Calculated properties

With PET-OMat-S (machine-learned potential), we obtain for Nb₂RhSi₂ [P4/mbm] an elastic tensor component C44 of 143.3 GPa, a Poisson's ratio νH in the Hill approximation of 0.264, a polycrystalline longitudinal sound velocity of 6.635 km s⁻¹, a vt (polycrystal) of 3.756 km s⁻¹ and a θD from the mean sound velocity of 502.1 K.